Simulation summary

At the r²SCAN+rVV10 with independent particles and r²SCAN+rVV10's gap, at 2000 nm level, potassium thallium telluride (KTlTe2) (P-6m2) (gap: own, wavelength: 2000, thickness: 500) shows a real refractive index (2000 nm) of 2.77 and a birefringence Δn at 2000 nm of 0.787.